Computed values

The (110) surface of AuCu2Zn (space group Pmmm) (8.7 Å film) was studied in PBEsol, where its theoretical band gap equals 0.0 eV.
Within PET-OMat-S (machine-learned potential), Ta7VCr2Rh2 (space group Cm) is found to have a formation energy of -0.2 eV/atom.
As substituting for Te in Rb2KTeH (space group P4/mmm) (1 in 8) was studied in HSE06, where its lattice constant a equals 5.602 Å, its lattice constant c equals 5.420 Å, its mean distance from the doped site to its 12 nearest neighbours equals 3.899 Å and its change in volume per atom equals -0.341 %.
The (010) surface of RbGaP (space group C2/m) (5.9 Å film) was studied in N12-SX, where its theoretical smallest direct gap equals 1.024 eV.
Within PBEsol, the (110) surface of Fe2Co3Pt5 (space group P4/mmm) (film thickness 5.7 Å) is found to have a magnetic moment of 1.4 μB/atom.
A neutral Ca monovacancy in Sr2CaIr (space group Pnma) (periodic cell with 32 atoms) was studied in r2SCAN, where its mean outward shift of the defect site's first shell of neighbours equals 0.141 Å and its largest shift of a host atom equals 0.339 Å.
Within HSE06, the (100) surface of Pd4Ge (space group Cmmm) (film thickness 8.0 Å) is found to have a theoretical band gap of 0.0 eV.
V2Sn2S5Se3 (space group Cm) was studied in HSE06+D3(BJ) (remark: doubtful: the cells may be in different spin or electronic states, so their differences needn't come from the stated change), where its magnetic moment equals 0.2 μB/atom.
Within r2SCAN, a Nb substitutional on Zn in cubic spinel zinc gallium oxide (1 out of 4) is found to have a substitution energy of 2.5 eV.
Within HISS, a neutral N interstitial in Ta3WS7Se (space group Cm) (periodic cell with 36 atoms) is found to have a density of states within about 0.4 eV of the Fermi level of 0.346 states/eV per atom.
A (110) film of Zr4N (about 11 Å thick, with Ti for the outermost Zr) was studied in HSE06, where its theoretical band gap equals 0.0 eV.
A neutral H interstitial in RuPt4 (space group I4/m) (30-atom host supercell, Pt-rich regime) was studied in r2SCAN, where its formation energy equals 0.6 eV.